Task: estimate the rSCAN result for a sheet of SnO (+4% uniaxial strain in its plane, at right angles to a shortest lattice vector) (remark: doubtful: it relaxed to a cell whose proportions differ from the given one's by over 8%).
Answer: mean electron mass 0.54 electron masses

Q: What does PBEsol give for Ag₃Pt (space group Pm3̄m, No. 221) (+2.25% biaxial strain in the (001) plane, other dimensions held)?
A: The mean distance to the nearest neighbour is 2.866 Å, the shortest distance from Ag to its first shell of neighbours is 2.866 Å and the longest distance from Ag to its first shell of neighbours is 2.898 Å.

Q: What does r²SCAN+rVV10 give for AlBNAs (space group R3m, No. 160) (at 2 GPa)?
A: The lattice constant a is 2.972 Å, the lattice constant c is 39.10 Å, the density is 4.222 g/cm³, the mean distance to the nearest neighbour is 1.877 Å, the shortest distance from Al to its first shell of neighbours is 1.822 Å and the longest distance from Al to its first shell of neighbours is 1.921 Å.

Task: estimate the SevenNet-l3i5 (machine-learned potential) result for AlGa₃P₄ (space group Amm2, No. 38).
Answer: volume 20.8 Å³ per atom